orthorhombic CaGaAlS4 (calcium gallium aluminum sulfide) [Cmcm, No. 63] | r2SCAN | energy of formation: -1.42 eV per atom
monoclinic Na2ZnMnO4 (sodium zinc manganese oxide) [P2/m, No. 10] | r2SCAN+U | energy of formation: -1.85 eV per atom
tetragonal K3CuF7 (potassium copper fluoride) [P4/mbm, No. 127] | r2SCAN | energy of formation: -2.33 eV per atom
monoclinic C10H16N2S2 [C2/c, No. 15] | r2SCAN+rVV10 | energy of formation: -0.10 eV per atom
orthorhombic V-Mo-Cr compound V3Mo2Cr [Cmmm, No. 65] | r2SCAN | energy of formation: -0.03 eV per atom
triclinic C20H26N4O6 [P-1, No. 2] | r2SCAN+rVV10 | energy of formation: -0.32 eV per atom
KGa(SO4)2 [C2/m] | r2SCAN | energy of formation: -1.78 eV per atom
Ag3AuZn3 [Cmmm] | r2SCAN | energy of formation: -0.04 eV per atom